Crystal & Case & Method & Remark & Bond dissociation enthalpy at 298 K [kJ/mol] \\
\hline
gas-phase reaction Co(dmp)2 → Co(dmp) + dmp & dmp: 3-dimethylaminopropyl & r2SCAN-D4//PBE0-D3(BJ) & not checked against measurements; a ground state's spin is unsure & 305.0 \\